## regular As-As bond near the Al2O3/As-terminated In0.5Ga0.5As(001) interface, 1.2 Å into the In0.5Ga0.5As from interface 2, the lower As-terminated (001) face of In0.5Ga0.5As against Al2O3, total charge +1, reaction: among the atoms of As-H-As, a step that breaks As-As and As-H and forms As-As and O-H
DFT-r2SCAN results
remark: one path at one site in one model; not checked against measurements
reaction energy (final less initial state): 1.16 eV

## N3≡Ga• dangling bond near the SiO2/GaN polar-face interfaces, 0.7 Å into the GaN from interface 1, the Ga face, (0001), of GaN against SiO2, total charge 0, reaction: among the atoms of Ga• + HF, a step that breaks N-Ga, Ga-F and O-H and forms Ga-H, Ga-F and Ga-O
r2SCAN+rVV10 results
remark: one path at one site in one model; not checked against measurements
reaction energy (final less initial state): 1.19 eV

## threefold-coordinated Si atom bonded to two Si and one O, close to the interface of HfO2/SiO2 on Si(001), 0.5 Å into the Si from interface 4, the lower (001) face of Si against SiO2, total charge 0, reaction: Si-H + NH3 → Si-NH2 + H2
DFT-HSE06 results
remark: one path at one site in one model; the molecule starts bonded to another atom; the products have a lower arrangement; not checked against measurements
reaction energy (final less initial state): 1.65 eV

## a Si dangling bond (backed by two C and one N) near the interface of nitrided SiO2 on 4H-SiC(11-20), 0.6 Å into the 4H-SiC from interface 1, total charge 0, reaction: Si• + H2O → Si-OH + H
RPBE results
remark: one path at one site in one model; an end point may not be fully relaxed; the path dips below its end; not checked against measurements
reaction energy (final less initial state): 0.15 eV

## regular Si-N bond near the interface of Si3N4 on the polar faces of GaN, 1.1 Å into the amorphous Si3N4 from interface 2, the N face, (000-1), of GaN against Si3N4, total charge 0, reaction: Si-N + H2O → Si-OH + H-N
DFT-HSE06 results
remark: one path at one site in one model; the bonds that change differ from those named; an end point may not be fully relaxed; may include a change elsewhere in the stack; the path dips below its end; not checked against measurements
reaction energy (final less initial state): -0.18 eV

## N dangling bond bonded to two Si and one Al, close to the interface of Si3N4 on polar Al0.25Ga0.75N faces, 1.2 Å into the amorphous Si3N4 from interface 1, the metal face, (0001), of Al0.25Ga0.75N against Si3N4, total charge +1, reaction: N-H + H on an anion → bare N + H2
DFT-HSE06 results
remark: one path at one site in one model; an end point may not be fully relaxed; the end is hardly a minimum; a lower spin state wasn't relaxed; not checked against measurements
reaction energy (final less initial state): 4.94 eV

## near-interface regular In–O bond, a-SiO2 on a-InGaZnO4, 1.8 Å into the amorphous InGaZnO4 from interface 1, total charge 0, reaction: among the atoms of In-O + HF, a step that breaks In-O, In-O, Zn-O, Zn-F, Zn-O and O-H and forms In-O, In-F, Zn-O, Zn-O and O-H
HISS results
remark: one path at one site in one model; may include a change elsewhere in the stack; not checked against measurements
reaction energy (final less initial state): -0.19 eV

## regular Si-O bond near the interface of SiO2 on Si(001), 0.7 Å into the amorphous SiO2 from interface 1, total charge 0, reaction: among the atoms of Si-O + H2, a step that breaks H-H and forms Si-H and O-H
DFT-r2SCAN results
remark: one path at one site in one model; not checked against measurements
reaction energy (final less initial state): 1.71 eV